First-principles data

the gas-phase ligand exchange Ni(tmeda)Cl2 + AlI3 → Ni(tmeda)ClI + AlClI2 (tmeda: tetramethylethylenediamine) was studied in ωB97X-D3(BJ), where its interatomic distance R(Ni-I) of the newly created bond in the first product equals 2.52 Å, its Ni-I Mayer BO (bond formed, product 1) equals 0.90 and its Hirshfeld partial charge on the Ni atom of the first product equals 0.24 e.